DFT results

We ran r²SCAN+rVV10 on the reaction O-H* + O-SiMe(OMe)2* → (O)2SiMe(OMe)* + MeOH (later ligand exchange; following O-H* + SiMe(OMe)3 → O-SiMe(OMe)2* + MeOH; the grafted Si is bonded to one O of the surface) on a-SiO₂ surface with an areal OH density of 4.1 × 10¹⁴ cm⁻² (1.45 nm² supercell) (remark: one patch of a glass that a learned potential made; charges from the smooth valence density) and found that its transition-state Bader charge of the reacting silicon atom is 3.12 e.